Calculated properties

When orthorhombic O8PbSiSn2 (Cmmm, #65) is calculated with PBEsol, the heat of formation is -1.70 eV atom⁻¹.
When tetragonal Mo5Sc (P4/mmm, #123) is calculated with r2SCAN, the volume per atom is 16.4 Å^3/atom.
When orthorhombic Au5Cr (Cmmm, #65) (-1.5% biaxial strain parallel to (001)) is calculated with PBEsol+DMFT, the largest screened d-shell local moment in the paramagnetic phase is 4.464 Bohr magnetons and the maximum instantaneous local moment of a d shell is 4.528 Bohr magnetons.
We ran PET-OMat-S (machine-learned potential) on tetragonal NbSi2TiY2 (P-4m2, #115) (remark: without LO-TO splitting) and found that its ω_max(Γ) is 292 cm^-1.
We ran PBEsol on hexagonal AsBe2Cs2P (P-6m2, #187) and found that its lowest optical phonon frequency at Γ (imaginary shown as negative) is 41.47 cm^-1, its average κL at room temperature is 7.865 W m-1 K-1, its lattice thermal conductivity perpendicular to the c axis at room temperature is 10.61 W m-1 K-1 and its isotopically pure lattice thermal conductivity κ_pure at room temperature, averaged over x, y and z is 7.865 W m-1 K-1.
When rhombohedral Cd3MgS2Se2 (R3m, #160) (-2% biaxial strain parallel to (0001)) is calculated with HSE06, the a is 3.821 Å, the c is 38.85 Å, the density ρ is 5.918 g/cm3, the mean NN distance is 2.713 Å, the shortest bond length from S to its first coordination sphere is 2.631 Å and the longest S–neighbour distance in the first coordination sphere is 2.735 Å.
We ran r2SCAN on rhombohedral Ir4NiSi2 (R-3m, #166) (+4.5% biaxial strain parallel to (0001)) (remark: without LO-TO splitting) and found that its ω_max(Γ) is 404 cm^-1.
We ran PBEsol on monoclinic Ca3I2MgPSb (Pm, #6) (remark: doubtful) and found that its average electronic part of the relative permittivity is 6.936 and its n∞ (orientational average) is 2.634.
When monoclinic CsI4K2Na (P2/m, #10) is calculated with SevenNet-l3i5 (machine-learned potential) (remark: without LO-TO splitting), the ω_max(Γ) is 116 cm^-1.
We ran LAK on orthorhombic AgTi (Pmma, #51) (-1.2% biaxial strain parallel to (010)) and found that its magnetic moment per atom is 0.64 μB per atom.
When GaBrI2 (P-1) (at 8 GPa) is calculated with LDA, the lowest optical phonon frequency at Γ (imaginary shown as negative) is 40.34 cm^-1.
We ran PBEsol on hexagonal AsBaPd (P-6m2, #187) (remark: doubtful: two programs disagree under PBEsol) and found that its phonon resistivity ρph perpendicular to c at room temperature is 25.00 μΩ-cm, its phonon resistivity ρph parallel to c at room temperature is 366.9 μΩ-cm and its λep is 0.571.